Calculated properties

[r2SCAN] Ar at the bcc Mo Σ11 (332)[1-10] symmetric tilt boundary, one solute atom per 0.93 nm² (remark: this method missed its lab check): segregation energy at the most stable site, relative to a substitutional site in bulk Mo (negative = favorable segregation) = -1.92 eV
[rev-vdW-DF2] C2H2* → CHC* + H*, Al/Cu-terminated θ-CuAl2(101): transition-state C–H bond length for the bond being broken = 1.89 Å, imaginary frequency of the transition state (magnitude, rigid slab) = 724 cm⁻¹, net Bader charge on the adsorbate in the activated complex = -1.83 e, ZPE difference between transition state and initial state = -0.20 eV
[r²SCAN+rVV10//rev-vdW-DF2] the reaction Ta(N(CH3)2)5(NH)* → Ta(HN(CH3)2)(N(CH3)2)4N* on N-terminated ε-TaN(10-11) (remark: the same calculation in rev-vdW-DF2 missed its lab check; only an estimate, as no saddle converged): activation energy from the adsorbed reactant = 1.33 eV
[r²SCAN+rVV10] OH-terminated m-ZrO2(001) (7.5 bridging OH nm⁻²), O atom (in C2H3O2; bonded to C; accepting 2 H bonds from O) of reacted acetic acid (split into C2H3O2 (on Zr) and H (on O)), coverage 0.93 per nm² (remark: other products may be lower): oxygen–carbon bond length = 1.25 Å, shortest H···acceptor distance among hydrogen bonds accepted from O = 1.59 Å, height above the topmost non-hydrogen atom of the adsorbate-free surface = 2.0 Å
[HSE06] zinc-blende GaAs (F-43m), interstitial Ti, charge +1, spin 3/2, about Td symmetry, nucleus: Ti with 4 Ga at 2.63 Å and 6 As at 2.85 Å, part of the defect and with the most spin (remark: transition-metal guests' couplings missed their lab check; much of the isotropic part may be the PAW potential's error; the orbital term is left out, and may be large): ⁴⁷Ti hyperfine matrix eigenvalue with the smallest absolute value = 21.3 MHz, ⁴⁷Ti principal hyperfine coupling constant (intermediate in magnitude) = 21.3 MHz, ⁴⁷Ti principal hyperfine coupling constant (largest in magnitude) = 21.3 MHz, core correction A1c to the isotropic ⁴⁷Ti HFCC = 33.9 MHz
[LAK on r²SCAN geometries] indium zinc oxide (amorphous, 1 In per 3 Zn), Zn atom (bonded to 4 O; 2.87 Å from the defect) (the higher in coupling of 2 such) at an O vacancy (charge +2; the missing O was bonded to 2 In and 2 Zn; nearest metals In at 2.4 Å, In at 2.5 Å, Zn at 2.5 Å, Zn at 2.9 Å and Zn at 2.9 Å) (remark: such values missed their lab check; a learned potential made the glass): nuclear quadrupole coupling constant C_Q of ⁶⁷Zn = 25.5 MHz
[rev-vdW-DF2] the reaction SiH3N(CH3)2* → SiH2N(CH3)2* + H* on Si-terminated MnP-type RhSi(011) (axes b < a < c) precovered with 3.8 CH2CHCH2 per nm², 1.58 nm² cell (remark: this method missed its lab check on clean surfaces' barriers; the layer has a lower arrangement that the search missed; the layer rearranges into a higher form than its reference, and a lower one may exist; any barrier to entering the layer is left out): transition-state level on the energy profile, with the gas-phase reactant as zero = -0.65 eV
[rev-vdW-DF2] Al(MeC(NMe)2)(CH3)2 adsorbed on Al-terminated NiAl(100), Me-amd: N,N'-dimethylacetamidinate (remark: some starts fell apart, so it may be short-lived): shortest Al_ads–Al_surf distance = 2.54 Å, nearest surface Al distance from adsorbate C = 2.10 Å, nearest surface Al distance from adsorbate N = 2.00 Å, longest Al-C bond length in the adsorbate = 2.35 Å, d_Al–N of the adsorbed species = 2.02 Å, longest C-N bond length in the adsorbate = 1.54 Å